Computed values

At the r2SCAN+rVV10 level, Al2 C2 Sr1 [P-3m1, #164] shows a largest principal effective mass of holes of 1.42 m_e, a vertical energy spacing from the valence band edge to the next band below of 0.00 eV, a smallest vertical gap to the next band up among states near the conduction band edge of 3.06 eV, a minimum energy spacing between the highest and second-highest valence bands near the band edge of 0.00 eV and a limited electron DOS mass of 1.06 m_e. According to hybrid DFT (HSE06), Ag1 Cl1 I2 [Cmc2_1, #36] has a calculated band gap E_g of 1.66 eV. According to r2SCAN+rVV10, Au1 K1 S4 Sn1 [P-1, #2] has a magnetic moment per atom of 0.00 Bohr magnetons per atom. According to hybrid DFT (HSE06), Ga2GeTe [Pmc21] has a calculated E_g^dir of 1.05 eV.